When an isolated neutral Bi–Bi atom pair (putative electronic ground state) is calculated with scalar-relativistic r²SCAN, the energy of the highest occupied orbital at an internuclear distance of 1 Å is -2.95 eV, the energy of the highest occupied orbital at an internuclear distance of 1.1 Å is -2.97 eV, the energy of the highest occupied orbital at an internuclear distance of 1.2 Å is -3.27 eV, the energy of the highest occupied orbital at an internuclear distance of 1.3 Å is -3.64 eV, the energy of the highest occupied orbital at an internuclear distance of 1.4 Å is -3.99 eV and the energy of the highest occupied orbital at an internuclear distance of 1.5 Å is -4.29 eV.
When the Li–Os pair (neutral atoms, isolated) (putative electronic ground state) is calculated with scalar-relativistic r²SCAN, the energy of the highest occupied orbital at an internuclear distance of 0.9 Å is -4.58 eV, the energy of the highest occupied orbital at an internuclear distance of 1 Å is -4.50 eV, the energy of the highest occupied orbital at an internuclear distance of 1.1 Å is -4.41 eV, the energy of the highest occupied orbital at an internuclear distance of 1.2 Å is -4.33 eV, the energy of the highest occupied orbital at an internuclear distance of 1.3 Å is -4.89 eV and the energy of the highest occupied orbital at an internuclear distance of 1.4 Å is -5.11 eV.
When the P–Cr pair (neutral atoms, isolated) (putative electronic ground state) is calculated with scalar-relativistic r²SCAN, the energy of the highest occupied orbital at an internuclear distance of 0.2 Å is -4.56 eV, the energy of the highest occupied orbital at an internuclear distance of 0.25 Å is -3.80 eV, the energy of the highest occupied orbital at an internuclear distance of 0.3 Å is -5.41 eV, the energy of the highest occupied orbital at an internuclear distance of 0.35 Å is -5.25 eV, the energy of the highest occupied orbital at an internuclear distance of 0.4 Å is -5.29 eV and the energy of the highest occupied orbital at an internuclear distance of 0.45 Å is -4.90 eV.
We ran scalar-relativistic r²SCAN on an isolated pair of neutral B and Cs atoms (lowest electronic state found) and found that its energy of the highest occupied orbital at an internuclear distance of 2 Å is -3.41 eV, its energy of the highest occupied orbital at an internuclear distance of 2.2 Å is -3.12 eV and its energy of the highest occupied orbital at an internuclear distance of 2.4 Å is -2.88 eV.
When the P–Hf pair (neutral atoms, isolated) (putative electronic ground state) is calculated with scalar-relativistic r²SCAN, the energy of the highest occupied orbital at an internuclear distance of 0.6 Å is -4.47 eV, the energy of the highest occupied orbital at an internuclear distance of 0.7 Å is -4.83 eV, the energy of the highest occupied orbital at an internuclear distance of 0.8 Å is -4.35 eV, the energy of the highest occupied orbital at an internuclear distance of 0.9 Å is -3.25 eV, the energy of the highest occupied orbital at an internuclear distance of 1 Å is -4.26 eV and the energy of the highest occupied orbital at an internuclear distance of 1.1 Å is -3.79 eV.
When the Cu–Se pair (neutral atoms, isolated) (putative electronic ground state) is calculated with scalar-relativistic r²SCAN, the energy of the highest occupied orbital at an internuclear distance of 0.25 Å is -1.58 eV, the energy of the highest occupied orbital at an internuclear distance of 0.3 Å is -1.91 eV, the energy of the highest occupied orbital at an internuclear distance of 0.35 Å is -5.09 eV, the energy of the highest occupied orbital at an internuclear distance of 0.4 Å is -4.07 eV, the energy of the highest occupied orbital at an internuclear distance of 0.45 Å is -4.44 eV and the energy of the highest occupied orbital at an internuclear distance of 0.5 Å is -3.21 eV.
When the B–Hf pair (neutral atoms, isolated) (putative electronic ground state) is calculated with scalar-relativistic r²SCAN, the energy of the highest occupied orbital at an internuclear distance of 0.15 Å is -5.37 eV, the energy of the highest occupied orbital at an internuclear distance of 0.2 Å is -5.12 eV, the energy of the highest occupied orbital at an internuclear distance of 0.25 Å is -4.73 eV, the energy of the highest occupied orbital at an internuclear distance of 0.3 Å is -5.51 eV, the energy of the highest occupied orbital at an internuclear distance of 0.35 Å is -5.58 eV and the energy of the highest occupied orbital at an internuclear distance of 0.4 Å is -4.79 eV.
When an isolated pair of neutral O and Fe atoms (lowest electronic state found) is calculated with scalar-relativistic r²SCAN, the energy of the highest occupied orbital at an internuclear distance of 0.9 Å is -4.10 eV, the energy of the highest occupied orbital at an internuclear distance of 1 Å is -4.40 eV, the energy of the highest occupied orbital at an internuclear distance of 1.1 Å is -4.65 eV, the energy of the highest occupied orbital at an internuclear distance of 1.2 Å is -4.95 eV, the energy of the highest occupied orbital at an internuclear distance of 1.3 Å is -4.96 eV and the energy of the highest occupied orbital at an internuclear distance of 1.4 Å is -4.88 eV.